Simulation summary

With r²SCAN, we obtain for TiPt₂ (space group Immm) a density of states N(E) averaged over approximately E_F ± 0.2 eV of 0.579 states/eV per atom and an average v_F of 4.473 10⁵ m/s. Calculations on CaYRh2 (space group Cmmm) with r²SCAN yield an a of 4.825 Å, a length of lattice vector b of 4.826 Å, a lattice constant c of 6.819 Å, a mass density of 7.003 g/cm3, a mean nearest-neighbour distance of 2.925 Å and a mean bond length at the Y site for 8-fold coordination of 2.896 Å. Calculations on KNaCdSiS₂Se₂ (space group P1) with r²SCAN yield a mass density of 3.534 g/cm3, a mean nearest-neighbour distance of 2.447 Å, an a of 5.424 Å, a length of lattice vector b of 5.553 Å, a lattice constant c of 7.019 Å and an average of the 4 shortest interatomic distances from the K site of 3.249 Å. With GFN1-xTB (tight binding), we obtain for GeSi₆C (space group P3m1) (under biaxial strain of +1% in the (0001) plane) an energy difference ΔE with respect to the unstrained lattice of 2.354 meV atom⁻¹ and an average in-plane stress (tensile positive) of 1.957 GPa. Calculations on Au₂CdSiSe₂Te₂ (space group C2) with SevenNet-0+D3(BJ) (machine-learned potential) yield an incompressibility of 42 GPa. With HSE06, we obtain for K₅NaO₂S (space group Cm) a theoretical bandgap energy of 2.1 eV. With MVS, we obtain for Hg₂AgAlTe₄ (space group I4̄2m) an electron band mass of 0.15 m₀. With LDA, we obtain for Ag2In2Sb (space group P-3m1) a density of states N(E) averaged over approximately E_F ± 0.2 eV of 0.462 states/eV per atom.